{"formula": "gaseous TiCpBr2", "case": "name: dibromo(cyclopentadienyl)titanium", "xc": "ωB97X-D3(BJ)", "zero point energy (ZPE) [eV]": 2.380}